## CoIr2Ni (C2/m), ε_[100] = +0.75%, uniaxial
DFT (LDA) results
density of states within about 0.2 eV of the Fermi level: 1.524 states/eV per atom
mean Fermi velocity: 3.034 10⁵ m/s
spin polarisation near the Fermi level: -10.37 %
largest spin moment on one atom: 1.400 μB

## C11b PdZr2
DFT (PBEsol) results
density of states within about 0.2 eV of the Fermi level: 0.672 states/eV per atom
mean Fermi velocity: 4.269 10⁵ m/s

## AgBrCaI5 (P1), lattice parameters set to SrAgI5Br values
hybrid DFT (HSE06) results
remark: doubtful: the average over energy may be far from the value at the Fermi level itself, and can even change the other way
density of states within about 0.2 eV of the Fermi level: 0.596 states/eV per atom

## Ni5PTe2 (I4/mmm), lattice parameters set to Ni5AsTe2 values
r²SCAN+rVV10 results
density of states within about 0.2 eV of the Fermi level: 0.642 states/eV per atom

## Hf3NO (R3m)
hybrid DFT (HSE06) results
density of states within about 0.2 eV of the Fermi level: 0.281 states/eV per atom

## Lu3S2Sb2Y (Cm)
optPBE-vdW results
density of states within about 0.2 eV of the Fermi level: 0.386 states/eV per atom

## BaBiMoO6 (P312), lattice parameters set to BaMoSbO6 values
hybrid DFT (HSE06) results
density of states within about 0.2 eV of the Fermi level: 0.226 states/eV per atom

## AuCaLa2Sr (P4/mmm)
SG4 results
density of states within about 0.2 eV of the Fermi level: 1.555 states/eV per atom